Calculated properties

Within r2SCAN+rVV10, Mg-Si co-doped wurtzite Al0.67Sc0.33N with 2.08% Mg and 2.08% Si on the cation sites (stress-free, one quasi-random Al30Sc16SiMgN48 cell) is found to have a mean Born effective charge of silicon at right angles to the c axis of 3.20 e, a mean BEC of Si along c of 3.43 e, a mean Born effective charge of nitrogen at right angles to the c axis of -2.75 e and a mean BEC of N along c of -2.92 e.